Calculated properties

rev-vdW-DF2//r2SCAN+rVV10 gives the reaction NH2* + ethanedithiol → C2H5S2* + NH3 (ethanedithiol = 1,2-ethanedithiol) on amorphous Si3N4 with 4.3 NH2 and 4.3 NH per nm² (1.16 nm² cell) (remark: not checked against measurements; its edge-sharing tetrahedra may be unusually reactive; one patch of a glass that a learned potential made; the slab has a lower form) a reaction energy including product desorption, relative to the separated reactants of -0.23 eV.
r2SCAN+rVV10 predicts that a freestanding (001)-oriented ZrO2 thin film 5 cation layers thick, cut from the ferroelectric orthorhombic Pca2_1 phase (polar axis [001], no adsorbates, faces labeled by the initial (as-cut) polarization direction) (remark: not checked against measurements) has a polymorph energy of the bulk from which the slab was cut, measured from the monoclinic (P21/c) bulk of 34.8 meV per cation.